{"formula": "Sc4In2GaN7", "sg": "I4mm, tetragonal", "case": "uniaxial [001] strain of +0.8%", "xc": "r²SCAN", "average strain perpendicular to the loading direction [%]": -0.223}
{"formula": "ScCo2C", "sg": "P6222, hexagonal", "case": "uniaxial [1-100] strain of +1.2%", "xc": "r²SCAN", "average strain perpendicular to the loading direction [%]": -0.393}
{"formula": "Ag7Ga2", "sg": "P-3m1, trigonal", "case": "uniaxial [0001] strain of +2%", "xc": "r²SCAN", "average strain perpendicular to the loading direction [%]": -0.641}
{"formula": "ZrPd5Ga", "sg": "P4/mmm, tetragonal", "case": "uniaxial [001] strain of +1%", "xc": "r²SCAN", "average strain perpendicular to the loading direction [%]": -0.381}
{"formula": "TiIr", "sg": "P4/mmm", "case": "-0.8% uniaxial strain along [001]", "xc": "r²SCAN", "average strain perpendicular to the loading direction [%]": 0.292}
{"formula": "dreyerite (BiVO4)", "case": "uniaxial [001] strain of +2.25%", "xc": "HSE", "average strain perpendicular to the loading direction [%]": -0.808}
{"formula": "TiVCSi", "sg": "P-3m1, trigonal", "case": "uniaxial [0001] strain of -1.6%", "xc": "r²SCAN", "average strain perpendicular to the loading direction [%]": 0.491}
{"formula": "Cs2ScI5", "sg": "P4/mmm", "case": "-0.75% uniaxial strain along [001]", "xc": "HSE", "average strain perpendicular to the loading direction [%]": 0.177}
{"formula": "CaSnTeO6", "sg": "P312, trigonal", "case": "uniaxial [1-100] strain of +2%", "xc": "HSE", "average strain perpendicular to the loading direction [%]": -0.655}
{"formula": "PtF4", "sg": "I41md, tetragonal", "case": "uniaxial [110] strain of +1.5%", "xc": "GGA-PBEsol", "average strain perpendicular to the loading direction [%]": -1.146}
{"formula": "ZnCN2", "sg": "R-3m, rhombohedral", "case": "uniaxial [1-100] strain of -1%", "xc": "r2SCAN+rVV10", "average strain perpendicular to the loading direction [%]": 0.256}
{"formula": "Si5Ge6C", "sg": "P3m1, trigonal", "case": "uniaxial [0001] strain of -0.75%", "xc": "r²SCAN", "average strain perpendicular to the loading direction [%]": 0.125}
{"formula": "Ga7AlTe2Se6", "sg": "P3m1, trigonal", "case": "uniaxial [1-100] strain of +1%", "xc": "r2SCAN+D3(BJ)", "average strain perpendicular to the loading direction [%]": -0.238}
{"formula": "Ti4FeRh", "sg": "P4/mmm, tetragonal", "case": "uniaxial [110] strain of -1.5%", "xc": "r²SCAN", "average strain perpendicular to the loading direction [%]": 0.504}
{"formula": "Ga7AlTeSe7", "sg": "P3m1, trigonal", "case": "uniaxial [1-100] strain of -0.5%", "xc": "HSE06+D3", "average strain perpendicular to the loading direction [%]": 0.102}
{"formula": "Y3Au2Ag3", "sg": "P-62m, hexagonal", "case": "uniaxial [11-20] strain of +1%", "xc": "r²SCAN", "average strain perpendicular to the loading direction [%]": -0.339}
{"formula": "Sr3Bi2Se6", "sg": "R-3m", "case": "-1.2% uniaxial strain along [1-100]", "xc": "r2SCAN+D3(BJ)", "average strain perpendicular to the loading direction [%]": 0.378}
{"formula": "Sb2Se2Te", "sg": "R-3m, rhombohedral", "case": "uniaxial [0001] strain of +2%", "xc": "HSE06+D3", "average strain perpendicular to the loading direction [%]": -0.228}
{"formula": "Cd2Zn3S3Se2", "sg": "R3m, rhombohedral", "case": "uniaxial [0001] strain of +1.6%", "xc": "GGA-PBEsol", "average strain perpendicular to the loading direction [%]": -0.462}
{"formula": "PbSnSeTe", "sg": "P4mm, tetragonal", "case": "uniaxial [001] strain of +1.5%", "xc": "GGA-PBEsol", "average strain perpendicular to the loading direction [%]": -0.085}
{"formula": "Ti2GaC", "sg": "R3m, rhombohedral", "case": "uniaxial [1-100] strain of -2%", "xc": "r²SCAN", "average strain perpendicular to the loading direction [%]": 0.375}
{"formula": "Nb2PtCo3", "sg": "R-3m, rhombohedral", "case": "uniaxial [1-100] strain of +2%", "xc": "r²SCAN", "average strain perpendicular to the loading direction [%]": -0.582}
{"formula": "HfTiCoIn", "sg": "P4mm, tetragonal", "case": "uniaxial [110] strain of -2%", "xc": "GGA-PBEsol", "average strain perpendicular to the loading direction [%]": 0.833}
{"formula": "H2Ca2O3", "sg": "P-3m1, trigonal", "case": "uniaxial [11-20] strain of +0.8%", "xc": "r2SCAN+rVV10", "average strain perpendicular to the loading direction [%]": -0.169}
{"formula": "MnCo3Ga2", "sg": "P-3m1, trigonal", "case": "uniaxial [1-100] strain of +2.4%", "xc": "r²SCAN", "average strain perpendicular to the loading direction [%]": -0.676}
{"formula": "SnPtS3Te", "sg": "P3m1, trigonal", "case": "uniaxial [11-20] strain of -1.6%", "xc": "r2SCAN+rVV10", "average strain perpendicular to the loading direction [%]": 0.609}
{"formula": "MgZn5Se2Te4", "sg": "P3m1, trigonal", "case": "uniaxial [1-100] strain of +0.75%", "xc": "HSE", "average strain perpendicular to the loading direction [%]": -0.214}
{"formula": "Mg4SnSiO8", "sg": "P3m1", "case": "+1% uniaxial strain along [1-100]", "xc": "r²SCAN", "average strain perpendicular to the loading direction [%]": -0.342}
{"formula": "InSiO3", "sg": "P-31m, trigonal", "case": "uniaxial [1-100] strain of -3%", "xc": "HSE", "average strain perpendicular to the loading direction [%]": 0.925}
{"formula": "Zr2Hf2PtSe10", "sg": "P3m1, trigonal", "case": "uniaxial [11-20] strain of -0.75%", "xc": "r2SCAN+rVV10", "average strain perpendicular to the loading direction [%]": 0.174}
{"formula": "Pb3SnSe2Te2", "sg": "P4/mmm", "case": "-1.5% uniaxial strain along [110]", "xc": "r²SCAN", "average strain perpendicular to the loading direction [%]": 0.099}
{"formula": "HfTiP", "sg": "P-62m, hexagonal", "case": "uniaxial [11-20] strain of +0.5%", "xc": "r²SCAN", "average strain perpendicular to the loading direction [%]": -0.131}